Crystal  Space group  Case  Method  Result
Pd6In5Sn  Cmmm  119Sn Mössbauer spectrum  r2SCAN  δ(Sn) relative to CaSnO₃ or SnO₂ 1.75 mm/s; tin quadrupole splitting Δ 0.03 mm/s
CoSnBr₆  #15  119Sn Mössbauer spectrum  r2SCAN+rVV10  δ(Sn) relative to CaSnO₃ or SnO₂ 1.13 mm/s; tin quadrupole splitting Δ -0.02 mm/s; electric field gradient Vzz at Sn 0.28 ×10²¹ V/m²; electric field gradient asymmetry η at the tin nucleus 0.03
ScRu₂Sn  #123  119Sn Mössbauer spectrum  r2SCAN  δ(Sn) relative to CaSnO₃ or SnO₂ 1.24 mm/s; tin quadrupole splitting Δ -0.82 mm/s; electric field gradient Vzz at Sn 9.86 ×10²¹ V/m²; electric field gradient asymmetry η at the tin nucleus 0.00
Pd5Sn2  Ibam  119Sn Mössbauer spectrum  r2SCAN  δ(Sn) relative to CaSnO₃ or SnO₂ 1.57 mm/s; tin quadrupole splitting Δ 0.58 mm/s; electric field gradient Vzz at Sn -6.96 ×10²¹ V/m²; electric field gradient asymmetry η at the tin nucleus 0.27
Cs₂MgSnBr₆  #225  119Sn Mössbauer spectrum  r2SCAN+rVV10  δ(Sn) relative to CaSnO₃ or SnO₂ 4.24 mm/s; tin quadrupole splitting Δ 0.00 mm/s
NH₄Sn(SO₄)F  #14  119Sn Mössbauer spectrum  r2SCAN+rVV10  δ(Sn) relative to CaSnO₃ or SnO₂ 3.49 mm/s; tin quadrupole splitting Δ 2.10 mm/s; electric field gradient Vzz at Sn -25.3 ×10²¹ V/m²; electric field gradient asymmetry η at the tin nucleus 0.11
K2SnBr6  P4/mnc  119Sn Mössbauer spectrum  r2SCAN+rVV10  δ(Sn) relative to CaSnO₃ or SnO₂ 1.05 mm/s; tin quadrupole splitting Δ -0.16 mm/s; electric field gradient Vzz at Sn 1.98 ×10²¹ V/m²; electric field gradient asymmetry η at the tin nucleus 0.00
WFeSn  #216  119Sn Mössbauer spectrum  r2SCAN  δ(Sn) relative to CaSnO₃ or SnO₂ 1.34 mm/s; tin quadrupole splitting Δ 0.00 mm/s
SrAuGa₂Sn  #44  119Sn Mössbauer spectrum  r2SCAN  δ(Sn) relative to CaSnO₃ or SnO₂ 2.02 mm/s; tin quadrupole splitting Δ 0.84 mm/s; electric field gradient Vzz at Sn -10.1 ×10²¹ V/m²; electric field gradient asymmetry η at the tin nucleus 0.20
Cu₂MgSnSe₄ (copper magnesium tin selenide)  #31  119Sn Mössbauer spectrum  r2SCAN  δ(Sn) relative to CaSnO₃ or SnO₂ 1.85 mm/s; tin quadrupole splitting Δ -0.07 mm/s; electric field gradient Vzz at Sn 0.81 ×10²¹ V/m²; electric field gradient asymmetry η at the tin nucleus 0.70
SrSnGeBr₆  #102  119Sn Mössbauer spectrum  r2SCAN+rVV10  δ(Sn) relative to CaSnO₃ or SnO₂ 4.21 mm/s; tin quadrupole splitting Δ 0.17 mm/s; electric field gradient Vzz at Sn -2.06 ×10²¹ V/m²; electric field gradient asymmetry η at the tin nucleus 0.11
Mg₂ZnSn  #123  119Sn Mössbauer spectrum  r2SCAN  δ(Sn) relative to CaSnO₃ or SnO₂ 2.11 mm/s; tin quadrupole splitting Δ 0.88 mm/s; electric field gradient Vzz at Sn -10.6 ×10²¹ V/m²; electric field gradient asymmetry η at the tin nucleus 0.00
BaZnSn  #187  119Sn Mössbauer spectrum  r2SCAN  δ(Sn) relative to CaSnO₃ or SnO₂ 1.83 mm/s; tin quadrupole splitting Δ 0.40 mm/s; electric field gradient Vzz at Sn -4.83 ×10²¹ V/m²; electric field gradient asymmetry η at the tin nucleus 0.00
Sc₆Sn₂P  #189  119Sn Mössbauer spectrum  r2SCAN  δ(Sn) relative to CaSnO₃ or SnO₂ 1.77 mm/s; tin quadrupole splitting Δ -0.92 mm/s; electric field gradient Vzz at Sn 11.0 ×10²¹ V/m²; electric field gradient asymmetry η at the tin nucleus 0.00
Ti₅CoSn₃  #193  119Sn Mössbauer spectrum  r2SCAN  δ(Sn) relative to CaSnO₃ or SnO₂ 1.70 mm/s; tin quadrupole splitting Δ 1.05 mm/s; electric field gradient Vzz at Sn -11.9 ×10²¹ V/m²; electric field gradient asymmetry η at the tin nucleus 0.62
VPd₁₄Sn  #123  119Sn Mössbauer spectrum  r2SCAN  δ(Sn) relative to CaSnO₃ or SnO₂ 1.37 mm/s; tin quadrupole splitting Δ 0.17 mm/s; electric field gradient Vzz at Sn -2.03 ×10²¹ V/m²; electric field gradient asymmetry η at the tin nucleus 0.00
Pd₉Al₂Sn  #123  119Sn Mössbauer spectrum  r2SCAN  δ(Sn) relative to CaSnO₃ or SnO₂ 1.70 mm/s; tin quadrupole splitting Δ -0.14 mm/s; electric field gradient Vzz at Sn 1.65 ×10²¹ V/m²; electric field gradient asymmetry η at the tin nucleus 0.00
Hg₂SnBr₂  #166  119Sn Mössbauer spectrum  r2SCAN+rVV10  δ(Sn) relative to CaSnO₃ or SnO₂ 4.23 mm/s; tin quadrupole splitting Δ -0.13 mm/s; electric field gradient Vzz at Sn 1.59 ×10²¹ V/m²; electric field gradient asymmetry η at the tin nucleus 0.00
AgSn  #11  119Sn Mössbauer spectrum  r2SCAN  δ(Sn) relative to CaSnO₃ or SnO₂ 2.53 mm/s; tin quadrupole splitting Δ 0.77 mm/s; electric field gradient Vzz at Sn -9.24 ×10²¹ V/m²; electric field gradient asymmetry η at the tin nucleus 0.05
FeSnSbO6  P-31c  119Sn Mössbauer spectrum  r2SCAN  δ(Sn) relative to CaSnO₃ or SnO₂ 0.17 mm/s; tin quadrupole splitting Δ -0.55 mm/s; electric field gradient Vzz at Sn 6.64 ×10²¹ V/m²; electric field gradient asymmetry η at the tin nucleus 0.00
TiCuZnSn  #47  119Sn Mössbauer spectrum  r2SCAN  δ(Sn) relative to CaSnO₃ or SnO₂ 1.69 mm/s; tin quadrupole splitting Δ -1.48 mm/s; electric field gradient Vzz at Sn 17.7 ×10²¹ V/m²; electric field gradient asymmetry η at the tin nucleus 0.19
CaNiSn  #12  119Sn Mössbauer spectrum  r2SCAN  δ(Sn) relative to CaSnO₃ or SnO₂ 1.86 mm/s; tin quadrupole splitting Δ 1.75 mm/s; electric field gradient Vzz at Sn 18.4 ×10²¹ V/m²; electric field gradient asymmetry η at the tin nucleus 0.99
Ti₆Sn₂C  #164  119Sn Mössbauer spectrum  r2SCAN  δ(Sn) relative to CaSnO₃ or SnO₂ 1.50 mm/s; tin quadrupole splitting Δ -0.05 mm/s; electric field gradient Vzz at Sn 0.58 ×10²¹ V/m²; electric field gradient asymmetry η at the tin nucleus 0.00
Ti₄SnP₂S  #187  119Sn Mössbauer spectrum  r2SCAN  δ(Sn) relative to CaSnO₃ or SnO₂ 2.05 mm/s; tin quadrupole splitting Δ 1.91 mm/s; electric field gradient Vzz at Sn -23.0 ×10²¹ V/m²; electric field gradient asymmetry η at the tin nucleus 0.00
Au₂PdSn  #123  119Sn Mössbauer spectrum  r2SCAN  δ(Sn) relative to CaSnO₃ or SnO₂ 1.81 mm/s; tin quadrupole splitting Δ -0.35 mm/s; electric field gradient Vzz at Sn 4.20 ×10²¹ V/m²; electric field gradient asymmetry η at the tin nucleus 0.00
AgSnNb₂S₄  #164  119Sn Mössbauer spectrum  r2SCAN  δ(Sn) relative to CaSnO₃ or SnO₂ 3.08 mm/s; tin quadrupole splitting Δ -1.18 mm/s; electric field gradient Vzz at Sn 14.2 ×10²¹ V/m²; electric field gradient asymmetry η at the tin nucleus 0.00
La3Co4Sn4  I-43m  119Sn Mössbauer spectrum  r2SCAN  δ(Sn) relative to CaSnO₃ or SnO₂ 1.79 mm/s; tin quadrupole splitting Δ 0.93 mm/s; electric field gradient Vzz at Sn -11.3 ×10²¹ V/m²; electric field gradient asymmetry η at the tin nucleus 0.06
Ca₃Pt₄Sn₄  #217  119Sn Mössbauer spectrum  r2SCAN  δ(Sn) relative to CaSnO₃ or SnO₂ 1.68 mm/s; tin quadrupole splitting Δ 1.55 mm/s; electric field gradient Vzz at Sn -18.7 ×10²¹ V/m²; electric field gradient asymmetry η at the tin nucleus 0.00
Bi₂Sn₂Te₅  #164  119Sn Mössbauer spectrum  r2SCAN+rVV10  δ(Sn) relative to CaSnO₃ or SnO₂ 3.51 mm/s; tin quadrupole splitting Δ -0.02 mm/s; electric field gradient Vzz at Sn 0.26 ×10²¹ V/m²; electric field gradient asymmetry η at the tin nucleus 0.00
Sc₅Sn₂Si₂  #64  119Sn Mössbauer spectrum  r2SCAN  δ(Sn) relative to CaSnO₃ or SnO₂ 1.96 mm/s; tin quadrupole splitting Δ -1.30 mm/s; electric field gradient Vzz at Sn 15.4 ×10²¹ V/m²; electric field gradient asymmetry η at the tin nucleus 0.38
SnSbAs₂  #8  119Sn Mössbauer spectrum  r2SCAN+rVV10  δ(Sn) relative to CaSnO₃ or SnO₂ 2.52 mm/s; tin quadrupole splitting Δ 0.28 mm/s; electric field gradient Vzz at Sn -3.32 ×10²¹ V/m²; electric field gradient asymmetry η at the tin nucleus 0.11
La₅Sn₃As  #193  119Sn Mössbauer spectrum  r2SCAN  δ(Sn) relative to CaSnO₃ or SnO₂ 1.91 mm/s; tin quadrupole splitting Δ -0.90 mm/s; electric field gradient Vzz at Sn 10.8 ×10²¹ V/m²; electric field gradient asymmetry η at the tin nucleus 0.01